- Sr$_3$Se$_2$S [No. 164]: r²SCAN+rVV10 highest phonon frequency 265 cm-1, highest longitudinal phonon frequency at gamma 265 cm-1, mean phonon frequency 134 cm-1, Debye temperature of the mean phonon frequency 257 K, widest phonon gap 0 cm-1, zero point energy 24.9 meV/atom
- SrB2O4 [P21/c], at 300 K: r2SCAN median speed (heat carriers along the best direction) 2.8 km/s, median lifetime (heat carriers along the best direction) 12 ps
- Pr$_2$SiO$_4$CN$_2$ [No. 2], T = 300 K: r2SCAN frequency below which heat is carried (50%) 54 cm-1, frequency below which heat is carried (90%) 214 cm-1
- CsOsH2Br8 [P-1]: r²SCAN+rVV10 mean phonon frequency (Cs) 49 cm-1, mean phonon frequency (Os) 132 cm-1, mean phonon frequency (H) 976 cm-1, mean phonon frequency (Br) 105 cm-1
- Ta$_2$MgO$_6$ [No. 60]: r2SCAN rms displacement along one axis at 0 K (Mg) 0.050 Å, rms displacement along one axis at 0 K (Ta) 0.027 Å, rms displacement along one axis at 0 K (O) 0.053 Å
- alpha-Pt$_2$Si, T = 600 K: r2SCAN median speed (heat carriers along the worst direction) 1.5 km/s, median lifetime (heat carriers along the worst direction) 4.2 ps
- Ti$_7$Ba$_2$O$_{16}$ [No. 148], electron transport: r²SCAN with spin–orbit coupling (remark: The electrons are so heavy that they may hop rather than move in bands, which the calculation assumes) Seebeck coefficient at 600 K (doping 1e+18 per cm³) -858 μV/K, Seebeck coefficient at 600 K (doping 1e+19 per cm³) -659 μV/K, Seebeck coefficient at 600 K (doping 1e+20 per cm³) -461 μV/K, Seebeck coefficient at 600 K (doping 1e+21 per cm³) -261 μV/K
- ZrMgO$_3$ [No. 148], hole transport: r²SCAN with spin–orbit coupling Seebeck coefficient at 600 K (doping 1e+18 per cm³) 868 μV/K, Seebeck coefficient at 600 K (doping 1e+19 per cm³) 669 μV/K, Seebeck coefficient at 600 K (doping 1e+20 per cm³) 471 μV/K, Seebeck coefficient at 600 K (doping 1e+21 per cm³) 272 μV/K